a (001)-oriented LaRhSi surface (space group P2$_1$3) (film thickness 9.5 Å) was studied in DFT-PBEsol, where its surface energy γ equals 1.5 J/m^2. the (11-20) trigonal CsYSnCl$_6$ surface (space group P312) (7.2 Å slab) was studied in hybrid DFT (HSE06) (remark: doubtful: it includes the strain energy of another functional's geometry), where its surface energy γ equals 0.1 J/m^2. The (110) surface of Mg3HfNi4 (space group P4/mmm) (10.9 Å film) was studied in MACE-MPA-0 (machine-learned potential), where its surface energy γ equals 1.3 J/m^2. The (100) surface of Mg2Zn3Se5 (space group I-4m2) (8.1 Å film) was studied in WC (remark: doubtful: it includes the strain energy of another functional's geometry), where its surface energy γ equals 0.5 J/m^2. Within vdW-DF3-opt2, the (11-20) surface of TiWN2 (space group P3m1) (7.6 Å film) (remark: doubtful: it includes the strain energy of another functional's geometry) is found to have a surface energy γ of 1.5 J/m^2. Within hybrid DFT (HSE06), a (110)-oriented BaCd$_2$ surface (space group Imma) (film thickness 4.4 Å) (remark: doubtful: it includes the strain energy of another functional's geometry) is found to have a surface energy γ of 0.5 J/m^2. a (001)-oriented PtU surface (space group Cmcm) (film thickness 7.9 Å) was studied in DFT (LDA), where its surface energy γ equals 1.9 J/m^2. a (100)-oriented RhRu$_3$ surface (space group Imm2) (film thickness 6.7 Å) was studied in MACE-MPA-0 (machine-learned potential), where its surface energy γ equals 3.0 J/m^2.